Simulation summary

Calculations on the transition state of the gas-phase ligand exchange MoH2(EtCp)2 + AlH3 → MoH3(EtCp) + AlH2(EtCp) (S = 0 pathway, step 2 of 2) with ωB97X-D3(BJ) yield a d(Mo–C) for the bond broken by the reaction of 2.24 Å, a Mayer bond order of the Mo–C bond broken in the reaction of 2.38, a d(Al–H) for the bond broken by the reaction of 1.91 Å, a Mayer bond order of the Al–H bond broken in the reaction of 0.25, a d(Mo–H) for the bond formed by the reaction of 1.69 Å and a Mayer bond order for the molybdenum–hydrogen bond established in the course of the reaction of 0.65. With ωB97X-D3(BJ), we obtain for the gas-phase protolysis Mo(CH2CHCH2)Cp(CO)2 + (CH3)3CNH2 → Mo((CH3)3CNH)Cp(CO)2 + CH3CHCH2 a d(Mo-C) for the reacting bond of reactant 1 of 2.20 Å, a Mayer bond order of the reacting Mo-C bond in the first reactant of 1.98, a Hirshfeld atomic charge on molybdenum in reactant 1 of 0.38 e, a d(H–N) of the reacting bond in the second reactant of 1.02 Å and a Mayer's bond order for the reacting hydrogen-nitrogen bond in the second-listed reactant of 0.99. Calculations on the gas-phase ligand-exchange reaction Mo(CH3)2Cl2 + Al(CH3)3 → Mo(CH3)3Cl + Al(CH3)2Cl with ωB97X-D3(BJ) yield a length of the newly formed Mo–C bond in the first product of 2.08 Å, a Mayer bond order (MBO) of the newly formed Mo–C bond in the first product of 1.08, a Hirshfeld partial charge on the Mo atom of the first product of 0.65 e, a r(Al–Cl) for the bond formed in the second product of 2.11 Å, a second-product Mayer bond order for the newly created Al–Cl bond of 1.14 and a Hirshfeld partial charge q(Al) in the second product of 0.58 e.